formula, space group, case, method, N(E) within ~0.4 eV of EF [states/eV per atom]
WMoSrBaO6, "P4/mmm, no. 123", 2:2 superlattice, PBE, 0.378
Pt2S2SeTe, "Pm, no. 6", -, PBE, 0.240